Calculations on the gas-phase reaction [Sc(NMe2)3]2 → 2 Sc(NMe2)3 with PBE0-D3(BJ) (remark: not checked against measurements) yield a dissociation enthalpy at 298 K of 248.7 kJ/mol and an entropy of reaction at 298 K and 1 bar of 194 J/(mol K). Calculations on Bi-doped SiGe (F-43m, 6.25% of Si sites substituted, 1.5×10²¹ cm⁻³) (ordered alloy, periodic array of neutral dopants, at the undoped r2SCAN lattice, no spin-orbit coupling) with r2SCAN (remark: not checked against measurements; the sampled k-points may miss some valleys) yield an EF relative to the CB edge of 0.339 eV. Calculations on the reaction AlH2(dmap)* → AlH(dmap)* + H* on Al-terminated θ-CuAl2(001) (dmap: 1-dimethylamino-2-propoxide) with optB88-vdW//rev-vdW-DF2 (remark: the same calculation in rev-vdW-DF2 missed its lab check) yield an Ea from the adsorbed reactant of 0.67 eV and an ETS relative to the gas-phase reactant of -1.62 eV. With HSE06, we obtain for an O vacancy near the interface of nitrided SiO2 on the polar faces of 4H-SiC (3.9 Å into the amorphous SiO2 from interface 1, the Si face, (0001), of 4H-SiC against nitrided SiO2, at a site bonded to 2 Si) (remark: one site in one model; not converged with the cell's size; this method missed its lab check; includes rebonding) a ΔQ between the relaxed geometries of charge states +2 and 0 of 8.9 amu^½ Å. With ωB97X-D3(BJ), we obtain for gaseous Rh(NH2)2⁻ (triplet, anion of: diamidorhodium) (remark: a ground state's spin is unsure) a zero-point energy EZP of 1.269 eV and a highest harmonic frequency of 3623 cm⁻¹. Calculations on a shorted capacitor of tetragonal (P4mm) KNbO3 (001) between Ni-ended NiAl(001) electrodes (17 cation planes thick, ending in KO, CsCl-type NiAl strained to fit the film, abrupt single-domain model, planes counted from the interface that the polarization points away from) with r2SCAN+rVV10 (remark: not checked against measurements) yield a layer-projected DOS at the Fermi energy, cation layer 13 of 1.9e-05 per eV per cation, a layer-projected DOS at the Fermi energy, cation layer 14 of 0.0032 per eV per cation, a layer-projected DOS at the Fermi energy, cation layer 15 of 0.00023 per eV per cation, a layer-projected DOS at the Fermi energy, cation layer 16 of 0.031 per eV per cation and a layer-projected DOS at the Fermi energy, cation layer 17 of 0.018 per eV per cation. With r2SCAN on HSE06 geometries, we obtain for the (V_O + V_O) complex in cubic Y₂O₃ (Ia-3) (charge +1, spin 1/2, about C2 symmetry, nucleus: Y with 5 O at 2.21 to 2.29 Å, 4.15 Å from the atom with the most spin, mean of 2 alike) (remark: hardly checked against measurements for such a metal; the orbital term is left out, and may be large; the isotropic part lacks core polarization) an isotropic part of the ⁸⁹Y hyperfine tensor of -18.6 MHz and an anisotropic ⁸⁹Y hyperfine parameter b (A∥ = a + 2b) of -3.35 MHz. Calculations on Ir_Ni in fcc Ni with PBEsol (remark: the same calculation in RPBE missed its lab check) yield a one third of the trace of the isotropic elastic dipole tensor, Tr(P)/3 (positive if the defect expands the lattice) of 6.8 eV. Calculations on the cleavage of the Ge–O bond by aqueous OH⁻ in the Ge(OH)F₂-OGe(OH)₃ cluster model of GeO₂ (3 further explicit waters, etchant at 1 mol/L, associative path) with r2SCAN-D4/SMD//B3LYP-D4 (remark: this method missed its lab check) yield a ΔG(separated reactants → reactant complex) at 25 °C of -50.9 kJ/mol, a ΔG of the first intermediate (adduct) vs. separated reactants at 25 °C of -25.8 kJ/mol, a free energy of intermediate 2 (an adduct) with respect to the isolated reactants at 25 °C of -45.2 kJ/mol, a ΔG(INT3, adduct) vs. separated reactants at 25 °C of -110.1 kJ/mol, a free energy of the fourth transition state (forming the Ge–O bond) with respect to the isolated reactants at 25 °C of -69.7 kJ/mol and a ΔG(INT4) vs. separated reactants (adduct, 25 °C) of -84.5 kJ/mol. With transition-state theory on rev-vdW-DF2//r2SCAN+rVV10, we obtain for the reaction Hf(OtBu)4 → C16H35HfO4* + H* (by C-H scission; Hf(OtBu)4 = tetrakis(tert-butoxo)hafnium) at a full inhibitor layer of acetylacetone (enol) (bound by Hacac → C5H7O2* + ½ H2; 2.5 per nm²), less one molecule per cell, on clean (0001) facet of Ru (1.57 nm² cell, gas at 10 Pa) (remark: not checked against measurements; with estimated vibrations) a decadic logarithm of the rate coefficient in s⁻¹ for reaction out of the adsorbed state at 250 °C of 3.2. With r2SCAN+rVV10, we obtain for the reaction Li* + F* + 2 PMe3(g) → Li vacancy + LiF(PMe3)2(g) at a top Li atom (originally bonded to 5 F) on LiF(100) (1.18 nm² cell) (remark: not checked against measurements) an overall reaction energy per atom removed of 2.75 eV. With r2SCAN, we obtain for a Ga atom (bonded to 5 O; 2.86 Å from the defect) at interstitial H (charge +1; as a hydroxyl; nearest metals Zn at 2.2 Å, In at 2.6 Å, Ga at 2.7 Å, In at 2.8 Å and Ga at 2.9 Å) in amorphous InGaZnO4 (remark: not checked against measurements; a learned potential made the glass; without the cell's charged background, about 0.2 eV higher per unit of positive charge; with the core hole its sign may differ) a Ga 1s binding energy shift without final-state effects, relative to the Ga average in the defect-free film of 0.46 eV and a defect-induced initial-state shift in the Ga 1s binding energy of the same atom of -0.02 eV. Calculations on an ordered monolayer of the phosphonic acid C2H7O3P (R-PO(OH)2 → RPO3H* + H*, R = ethyl, H* on a surface anion) on bare monoclinic WO3(001) with rev-vdW-DF2 (remark: not checked against measurements; a small difference, which magnifies errors; at one density or more, protons moved, so the layer isn't quite the equation's product) yield a differential reaction energy per molecule from 1.84 to 3.69 molecules/nm² (negative = favorable) of -2.1 eV. Calculations on Zn-doped zincblende AlN (12.5% cation substitution) with charge-compensating vacancies on 4.17% of the N sites (stress-free, one quasi-random Al42Zn6N46 cell) with HSE06 on r2SCAN+rVV10 geometries (remark: not checked against measurements) yield a ΔE_VBM with respect to the wurtzite phase (aligned at anion sites) of 0.12 eV and a CBM relative to wurtzite CBM (aligned at the anions) of 0.11 eV. Calculations on gaseous GeMe2F (name: fluorodimethylgermanium) with ωB97X-D3(BJ) yield a zero-point energy EZP of 2.040 eV. Calculations on Rh(hfac) adsorbed on Rh(211) (hfac: hexafluoroacetylacetonate) with rev-vdW-DF2 yield a shortest adsorbate-surface Rh-Rh bond length of 2.54 angstrom, a shortest O-Rh distance (adsorbate O, surface Rh) of 2.18 angstrom, a shortest C-Rh distance (adsorbate C, surface Rh) of 2.10 angstrom, a longest rhodium-oxygen bond length in the adsorbate of 2.19 angstrom, a longest oxygen-carbon bond length in the adsorbate of 1.36 angstrom and a maximum C–C bond distance in the adsorbate of 1.54 angstrom. Calculations on the Σ29 (423)[11-2] symmetric tilt grain boundary in CsCl-type IrAl with LAK + Landauer transport (remark: the same calculation in r2SCAN missed its lab check on pure metals' clean boundaries; may not be converged) yield a specific resistance of 11.1 fΩ m², a mean electron reflection probability of 75.9 % and a conductance per area from the Landauer formula of 0.06819 ×10¹⁵ S/m². Calculations on SnO2 (P42/mnm) with Ta on 3.12% of the Sn sites (8.6×10²⁰ cm⁻³) (periodic array of neutral dopants, at the undoped r2SCAN lattice, no spin-orbit coupling) with HSE06 on r2SCAN geometries (remark: not checked against measurements) yield a Fermi-surface band velocity as a fraction of the undoped band's, corrected for folding by the dopant superlattice of 0.99, a Fermi-surface spectral weight of the unfolded band of 97 %, a Ta-derived fraction of the band at the Fermi level EF of 0.4 % and a wavefunction weight of the undoped band on the replaced atom at kF of 1.8 %. With transition-state theory on rev-vdW-DF2//r2SCAN+rVV10, we obtain for HfCl4 adsorbed on a full inhibitor layer of butanethiol (bound by BuSH → C4H9S* + ½ H2; 5.9 per nm²) on clean (110) facet of Mo (1.54 nm² cell, gas at 10 Pa) (remark: not checked against measurements; with estimated vibrations) a log10 θeq of the intact molecule at 250 °C, neglecting reactions of -10.7. Calculations on cleavage of chlorine from surface-bound SiClF₂, with SiF₂ and Cl both staying adsorbed, on NbSi₂(10-12) terminated by silicon with rev-vdW-DF2 (remark: this method missed its lab check) yield an Ea from the adsorbed reactant of 0.15 eV. With r2SCAN, we obtain for an O atom (bonded to 3 In; 3.28 Å from the defect) at interstitial H (charge +1; as a hydroxyl; nearest metals In at 2.3 Å, In at 2.6 Å, In at 2.7 Å, In at 2.7 Å and Ga at 3.0 Å) in amorphous In-Ga-Zn oxide (In:Ga:Zn = 2:2:1) (remark: such values missed their lab check; a learned potential made the glass; includes a lasting rearrangement of the glass) a ¹⁷O quadrupole coupling C_Q (eQV_zz/h) of -3.66 MHz and an EFG tensor asymmetry of 0.69. Calculations on wz-Al₀.₆₇Sc₀.₃₃N with a cation-site La concentration of 2.08% (stress-free, one quasi-random Al31Sc16LaN48 cell) with r2SCAN yield a c-axis longitudinal speed of sound under open-circuit conditions of 8.67 km s⁻¹. Calculations on aqueous [Pb(C3H2O4)(H2O)3] (distorted seesaw, singlet, ligand bound by 1 carboxyl O; ligand, in any protonation state: malonate) with B3LYP-D4/C-PCM with no outer waters yield a bond length r(Pb–O) to the ligand's carboxyl group of 2.365 angstrom, a shortest Pb–OH2 bond length of 2.479 angstrom and a d_max(Pb–OH2) of 2.598 angstrom. With LDA, we obtain for w-AlN with 18.8% Zr and 6.25% compensating vacancies on the cation sublattice (stress-free, one quasi-random Al36Zr9N48 cell, single domain) (remark: not checked against measurements) a stiffness coefficient C11 of 292 GPa, a stiffness coefficient C12 of 132 GPa, a stiffness coefficient C13 of 120 GPa, a stiffness coefficient C33 of 241 GPa and a stiffness coefficient C44 of 90 GPa. With r2SCAN+rVV10, we obtain for wz-Al₀.₈₃Sc₀.₁₇N with a cation-site Lu concentration of 8.33% (stress-free, one quasi-random Al36Sc8Lu4N48 cell, lowest unconstrained path found for polarization reversal in 48 formula units) a volume per cation at the transition state of 23.02 Å³, a c/a ratio at the transition state of 1.542 and a calculated Eg (at the transition state) of 3.38 eV. With harmonic transition-state theory on optB88-vdW//rev-vdW-DF2, we obtain for the elementary step Al(C₂H₅)(CH₃O)* + * → Al(C₂H₅)* + CH₃O* on Al-terminated Al₃Ta(110) (remark: the same calculation in rev-vdW-DF2 missed its lab check on barriers; the saddle has no imaginary mode on a rigid slab) a log10 k_fwd (s⁻¹) at 200 °C of 6.0, a log10 k_fwd (s⁻¹) at 300 °C of 7.1, a log10 k_fwd (s⁻¹) at 400 °C of 7.9 and a base-10 logarithm of the per-site reverse rate constant in s⁻¹ at 300 °C and unit coverages of 12.5. Calculations on an N vacancy in a TiN(001)–a-Al₂O₃–TiN(001) sandwich containing 5.2 surplus O atoms per nm² (4.3 Å inside the electrode from interface 1, at a site bonded to 6 Ti, 8.6×10¹³ per cm²) with HSE06 (remark: one site in one model; only its sign was checked against measurements) yield a change in the barrier to electrons at the gate electrode (positive when the effective work function goes up) of -0.02 eV. With r2SCAN (VASP), we obtain for Al_Ge at the ESF on the (111) plane in Ge (Fd-3m) (charge -1, relative to its site in the bulk) (remark: not checked against measurements) a segregation energy in a cubic-stacked layer 1.2 Å from the fault centre of 0.005 eV, an E_seg (hexagonal stacking, 2.0 Å from the fault midplane) of 0.008 eV, an E_seg (hexagonal stacking, 4.5 Å from the fault midplane) of 0.004 eV, a segregation energy in a cubic-stacked layer 5.3 Å from the fault centre of 0.005 eV and a segregation energy in a cubic-stacked layer 8.6 Å from the fault centre of 0.002 eV. With transition-state theory on CCSD(T)//ωB97M-V, we obtain for the gas-phase reaction MoO2(acac)2 + NH3 → MoO2(NH2)(acac) + Hacac (acac: acetylacetonato) (remark: not checked against measurements; the saddle lies below the separated products; the barrier from the reactants' complex may be much higher) a log10 of the effective first-order rate constant in s⁻¹ for 100 Pa of coreactant at 200 °C of -1.5, a log10 of the effective first-order rate constant in s⁻¹ for 100 Pa of coreactant at 300 °C of -0.9 and a log10 of the effective first-order rate constant in s⁻¹ for 100 Pa of coreactant at 400 °C of -0.5. With ωB97M-V//ωB97X-D3(BJ), we obtain for the unimolecular decomposition of CH₃CHF(g) to CH₃CF(g) and H(g) (parent molecule: 1-fluoroethyl radical) (remark: not checked against measurements) a 0 K bond dissociation energy of 3.66 eV. Calculations on the reaction H₂O₂ + Zn(OH)(OIn(OH)₂(H₂O))(H₂O)₂ → In(OH)₂(OOH)(H₂O) + Zn(OH)₂(H₂O)₂ in water (undissociated molecules at 1 mol/L in pure water, no explicit solvent) with DLPNO-CCSD(T)/CBS//B3LYP-D4 plus ωB97M-V/SMD solvation (remark: checked against only a few measurements) yield a ΔG_rxn at 25 °C of 68.5 kJ/mol. With r2SCAN+rVV10, we obtain for perovskite SrTiO3 with 1 W for Ti and 1 Sr vacancy in 8 formula units (lowest arrangement found, stress-free, space group R3) (remark: not checked against measurements) a largest deviation of O from its ideal lattice site of 0.18 angstrom.